Simulation summary

With r²SCAN+rVV10, we obtain for lone Na adatom on a suspended 1T-PtSe2 sheet, one layer thick, with a single Pt vacancy (landing site for approach from below) a Bader charge of Na of 0.88 e, a Hirshfeld moment of Na of 0.00 μB, a net spin moment of 1 μB and a shortest Na-Pt distance of 2.95 Å. With PBEsol on HSE06 geometries, we obtain for the fluorine-gold pair (F_i–Au_Si) in diamond cubic Si (charge 0, spin 1, about Cs symmetry, nucleus: Si with 4 Si at 2.36 Å, 3.72 Å from the atom with the most spin, mean of 2 alike) (remark: the ground state is unsure) a net spin on the atom (in its Voronoi cell) of 0.021 electrons. With LAK on r²SCAN geometries, we obtain for a Zn atom (bonded to 5 O at 2.01 to 2.22 Å) in amorphous In-Ga-Zn oxide (In:Ga:Zn = 4:2:3) (defect-free, quenched sample 1) (remark: such values missed their lab check; a learned potential made the glass) a quadrupole coupling C_Q of ⁶⁷Zn of -11.6 MHz. With LAK on r²SCAN geometries, we obtain for a Zn atom (bonded to 5 O at 1.97 to 2.30 Å) in amorphous In-Ga-Zn oxide (In:Ga:Zn = 2:2:1) (defect-free, quenched sample 4) (remark: such values missed their lab check; a learned potential made the glass) a quadrupole coupling C_Q of ⁶⁷Zn of 18.5 MHz. With r²SCAN with semicore states, we obtain for an O atom (bonded to 2 In and 2 Zn at 2.02 to 2.14 Å) in amorphous In-Ga-Zn-O (In:Ga:Zn = 2:1:2) (quenched sample no. 3, free of defects) (remark: such values missed their lab check; a learned potential made the glass) a quadrupole coupling C_Q of ¹⁷O of -1.48 MHz. Calculations on a single Pt adatom on Pd(111) with transition-state theory on r²SCAN+rVV10 with PBEsol's prefactor (remark: this method missed its lab check on barriers; the slab's magnetism may be an artefact) yield a rate per path of hopping in the easiest direction (25 °C) of 4.3e+09 s⁻¹, a rate per path of hopping in the easiest direction (100 °C) of 1.4e+10 s⁻¹ and a rate per path of hopping in the easiest direction (250 °C) of 5.8e+10 s⁻¹. With rev-vdW-DF2, we obtain for CH2C(N)N(a) → CH2CN(a) + N(a) on NiSi(111)-Ni/Si (remark: this method missed its lab check) an activation barrier from the adsorbed reactant of 1.40 eV. Calculations on the reaction N-H* + Ru(chd)(CO)3 → N-Ru(CO)3(chd·H)* (Ru(chd)(CO)3 = tricarbonyl(1,3-cyclohexadiene)ruthenium) on amorphous Si3N4 with 4.3×10¹⁴ cm⁻² NH2 and 4.3×10¹⁴ cm⁻² NH (1.16 nm² slab cell, gas phase at 10 Pa) with transition-state theory on HSE06-D3(BJ)//r²SCAN+rVV10 (remark: r2SCAN+rVV10 missed its lab check on sticking probabilities; a lower path may exist; its edge-sharing tetrahedra may be unusually reactive; one patch of a glass that a learned potential made; the product can fall back, so it assumes a further step that takes 1 s; the slab has a lower form; with estimated vibrations) yield a log10 of the net rate per site in s⁻¹, ignoring competing reactions (150 °C) of -19.5, a log10 of the net rate per site in s⁻¹, ignoring competing reactions (250 °C) of -18.3, a log10 of the net rate per site in s⁻¹, ignoring competing reactions (350 °C) of -17.6 and a log10 of the net rate per site in s⁻¹, ignoring competing reactions (450 °C) of -17.0. Calculations on the aqueous equilibrium [CrO2(O2)(OH)]⁻ + H2O2 ⇌ [CrO(O2)2(OH)]⁻ + H2O (ligand, in any protonation state: peroxide) with ωB97M-V/C-PCM//B3LYP-D4 with no outer waters (remark: not checked against measurements, and ωB97M-V/SMD's mean absolute error on binding constants is 8.1 log units) yield a log10 of the equilibrium constant at 25 °C of 3.1. With rev-vdW-DF2//r²SCAN+rVV10, we obtain for Ta(NtBu)(NEt2)3 adsorbed on amorphous HfO2 with 6.7 OH per nm² (molecular adsorption, coverage 0.42 nm⁻²) (remark: not checked against measurements; one small patch, and a learned potential made the glass; at best metastable, as a reacted form is lower in r2SCAN+rVV10) an adsorption energy (negative if bound) of -1.20 eV. Calculations on a substitutional fluorine impurity at the phosphorus site (F_P) in zinc blende GaP (space group F-43m, #216) (1×10²⁰ cm⁻³ neutral defects, fluorine relaxed off-site into a vacancy–interstitial-like configuration) with PBEsol (partly with r²SCAN force constants) + T-matrix and Boltzmann transport (remark: the same calculation in r2SCAN missed its lab check; rough, as an atom is too loosely held to be harmonic) yield a lattice thermal conductivity at 300 K (free paths limited by boundaries to 20 nm) of 5.44 W/(m K), a lattice thermal conductivity at 300 K (free paths limited by boundaries to 100 nm) of 9.79 W/(m K) and a lattice thermal conductivity at 300 K (free paths limited by boundaries to 1000 nm) of 16.5 W/(m K). Calculations on Ni-doped, O-deficient tetragonal Hf0.5Zr0.5O2 (P42/nmc) with Ni on 6.25% of cation sites and compensating vacancies on 3.12% of O sites (0 GPa, Hf15Zr15Ni2O62 quasirandom supercell, single configuration) with DFT (LDA) (remark: the same calculation in r2SCAN+rVV10 missed its lab check) yield an energy relative to the polar Pca21 phase of -10.9 meV per formula unit. Calculations on the gas-phase dissociative electron attachment e⁻ + BCl3(NH3) → BCl3⁻ + NH3 with ωB97M-V//ωB97X-D3(BJ) (remark: not checked against measurements) yield a thermochemical threshold energy at 0 K of 0.58 eV. With r²SCAN+rVV10, we obtain for a surface O atom (bonded to 2 Si; 1.9 Å below the surface's top heavy atom; one of 12 alike) of hydroxylated α-cristobalite SiO2(101) (single silanols, 4.9 OH/nm²) a bond length O-Si of 1.61 Å. With r²SCAN-D4//ωB97X-D3(BJ), we obtain for the gas-phase electron–NiHI collision process yielding the NiH⁺ fragment ion, a neutral I atom and 2 free electrons (remark: not checked against measurements; an electronic state is unsure) a thermochemical threshold energy at 0 K of 11.12 eV. Calculations on a Cl atom (bonded to Mo) of intact adsorbed MoO2Cl2 on bare anatase TiO2(101) (coverage 0.86 per nm²) with PBEsol ΔSCF on r²SCAN+rVV10 geometries (remark: not checked against measurements; partly dissociated, with a bond stretched by over 18%) yield a core-level Cl 2p3/2 binding-energy shift (relative to Cl bonded to Mo in gaseous MoO2Cl2) of -2.18 eV.